First-principles data

Task: estimate the r2SCAN+rVV10 result for a neutral N self-interstitial in ordered Ta0.5Nb0.5N (space group Imm2) (supercell of 32 atoms).
Answer: density of states within about 0.4 eV of the Fermi level 0.116 states/eV per atom

Task: estimate the PBEsol result for a neutral Ti-on-Ga antisite defect (site 2 of 2) in D022-TiGa3 (space group I4/mmm) (supercell of 36 atoms).
Answer: density of states within about 0.4 eV of the Fermi level 0.403 states/eV per atom

Q: What does PW91 give for a neutral S monovacancy (next to 2 Pd and 1 Pt) in PtPdTe2S2 (space group Pm) (supercell of 24 atoms)?
A: The density of states within about 0.4 eV of the Fermi level is 0.383 states/eV per atom.

Task: estimate the PBE result for a neutral Nb monovacancy in ordered Ta0.5Nb0.5C (space group P4/mmm) (supercell of 32 atoms).
Answer: density of states within about 0.4 eV of the Fermi level 0.328 states/eV per atom